First-principles data

| crystal | symmetry | system | theory | electron work function [eV] | expt. |
|---|---|---|---|---|---|
| Ag | - | (311) surface plane, 9.8 Å thick film | DFT (LDA) | 4.64 | Ag (fcc, Fm-3m): work function 4.26 eV |
| gold germanide Au8Ge | I4/mmm | (110) surface plane, 6.2 Å thick film | DFT (LDA) | 5.25 | - |
| AgSn | I4/m | (110) surface, 15.0 Å film | DFT (LDA) | 4.32 | - |
| TiZn3 | P63/mmc | (0001) surface, 6.4 Å film | DFT (LDA) | 4.46 | - |
| MgPtIn | I4mm | (100) surface, 13.9 Å film | r2SCAN+SOC | 3.94 | - |
| MgLaRu | P-62m | (10-10) surface, 12.5 Å film | MGGAC | 2.74 | - |
| C2 Hf3 N3 Zr2 | I4mm | (110) surface plane, 6.8 Å thick film | r2SCAN+SOC | 2.59 | - |
| Al3 Au2 Hf2 Ir1 Zr1 | Amm2 | (010) surface plane, 17.5 Å thick film | DFT-HSE06 | 3.65 | - |
| TiNbMo4Ru2 | R-3m | (10-10) surface, 5.1 Å film | DFT-HSE06 | 3.92 | - |
| Ti4Mo3 intermetallic | Cm | (010) surface plane, 4.7 Å thick film | DFT-PBEsol | 3.60 | - |
| MgSc4PdCu2 intermetallic | R-3m | (11-20) surface plane, 4.7 Å thick film | DFT (LDA) | 2.94 | - |
| NbWMo4 intermetallic | Cmm2 | (100) surface plane, 6.3 Å thick film | rev-vdW-DF2 | 4.15 | - |